Formula & Space group & Case & Method & Remark & Result \\
\hline
β-Ga2O3 & - & substitutional copper impurity at the gallium site (CuGa), charge +1, spin 3/2, on the Ga site with 6 O at a mean 2.00 Å, about Cs symmetry, nucleus: O with 3 Ga at 1.88 to 2.10 Å and 1 Cu at 1.94 Å, 1.94 Å from the atom with the most spin & r2SCAN on HSE06 geometries & in a test radical the isotropic part was over 25% off the all-electron value & ¹⁷O Fermi contact term -21.0 MHz; ¹⁷O axial hyperfine parameter b with A∥ = a + 2b -11.5 MHz \\
ZrO2:Ba (Pca2₁, 3.12% cation-site substitution, 1.56% of O sites vacant for charge balance) & - & (111) film at +2% biaxial strain, one quasi-random Zr31BaO63 cell & r2SCAN+rVV10 & not checked against measurements & lattice constant a 5.339 Å; lattice parameter b 5.104 Å; cell length c 5.141 Å \\
zircon-type HfSiO4 & - & silicon on the hafnium site (SiHf), charge -1, C1 symmetry & HSE06 at r2SCAN's lattice & - & average distance between the defect Si atom and 3 neighboring O atoms 1.743 Å \\
amorphous InGaZnO4 cooled from the melt at 270 K/ps & - & O atom (neighbours Zn at 1.98 Å (which has 4 O), Zn at 1.98 Å (5 O), In at 2.08 Å (4 O), Zn at 2.19 Å (4 O); 3.14 Å from the defect) at an O vacancy holding one H (charge -1; as H on metal; the missing O was bonded to 2 In and 1 Ga; nearest metals Ga at 1.6 Å, In at 2.1 Å, In at 2.7 Å, Ga at 3.5 Å and Ga at 3.6 Å) & r2SCAN & such values missed their lab check; a learned potential made the glass; it may ionize in a larger cell; metals trap two of the electrons, and in HSE06 such forms are almost never as stable as charge +1 & ¹⁷O C_Q -3.15 MHz; EFG tensor asymmetry 0.61 \\
gas-phase ion-pair formation e⁻ + GaMe3(CO) → GaMe2(CO)⁺ + CH3⁻ + e⁻ & - & - & r2SCAN-D4//ωB97X-D3(BJ) & not checked against measurements & 0 K thermochemical threshold energy 8.85 eV \\
alpha-MoSi2 & I4/mmm & substitutional aluminum impurity at the molybdenum site (AlMo) & r2SCAN & not checked against measurements & relaxation volume ΔV_rel 3.3 Å³; rate of change of formation energy with (001) in-plane biaxial tensile strain -122 meV/%; slope of defect formation energy vs. axial tensile strain, uniaxial stress in the [100] direction -46 meV/% \\
amorphous In-Zn oxide (In:Zn = 1:3) & - & Zn atom (bonded to 4 O; 3.02 Å from the defect) at an O vacancy holding two H (charge 0; as two H on metals; the missing O was bonded to 1 In and 3 Zn; nearest metals Zn at 1.9 Å, Zn at 2.1 Å, Zn at 2.2 Å, In at 2.3 Å and Zn at 3.0 Å) & r2SCAN & not checked against measurements; a learned potential made the glass; with the core hole its sign may differ & initial-state Zn 1s core-level shift (CLS) from the mean Zn binding energy in the defect-free film -0.20 eV; initial-state Zn 1s core-level binding energy shift relative to the same atom in the defect-free structure 0.15 eV \\
gaseous CoCl⁻ & - & quartet, anion of: cobalt monochloride & ωB97X-D3(BJ) & - & vibrational zero-point energy 0.017 eV; harmonic vibrational frequency 276 1/cm \\
amorphous Si3N4 with 4.3 NH2 and 4.3 NH per nm² & - & HfCl4 adsorbed on a full inhibitor layer of trichloro(propyl)silane (bound by Si(nPr)Cl3 + H* → SiC3H7Cl2* + HCl; 2.6 per nm²), less one molecule per cell,, 1.16 nm² cell & r2SCAN+rVV10 & one patch of a glass that a learned potential made; the slab has a lower form & shortest Hf–Cl distance between the molecule and an inhibitor (Hf in the molecule, Cl in the inhibitor) 2.90 Å; z(Hf, precursor) − z(top heavy atom, undisturbed layer) 0.8 Å; Q_Bader(adsorbate) -0.03 e \\
Σ3 (112)[1-10] symmetric tilt grain boundary of CsCl-structured RuAl with substitutional Co on Ru sites & - & 4.59 solute atoms per nm² & PBEsol + Landauer transport & the same calculation in r2SCAN missed its lab check on pure metals' clean boundaries; the solute changed the boundary's structure; what a magnetic solute adds depends strongly on the functional; may not be converged & spin-up areal resistance 2.60 fΩ m²; RA of the spin-down channel alone 1.77 fΩ m² \\
substrate-free ultrathin HfO2 film (polar orthorhombic Pmn21 parent phase, (011) orientation, 5 cation layers) & - & indexed on a 3.4 × 5.1 × 3.8 Å cell, with 4 H2O taken up on each face per 43 Å² cell, faces named by its polarization as cut & PBEsol on r2SCAN+rVV10 geometries & not checked against measurements; the film left that phase as it relaxed, and what it became depends on the search & surface excess energy per unit area relative to the parent crystal and gaseous H2O at 0 K, averaged over both sides -0.767 J/m²; relative energy (references: bulk monoclinic P21/c and free H2O, 0 K) -92.8 meV per cation \\
decomposition of adsorbed CH3OH to adsorbed CH3 and adsorbed OH on the Co(0001) surface & - & - & rev-vdW-DF2 & this method missed its lab check; the path may rise further; a lower path, on which other bonds change too, may exist; only an estimate, as no saddle converged & reaction barrier measured from the adsorbed reactant 0.87 eV; E_TS − E(gas-phase reactant) 0.30 eV \\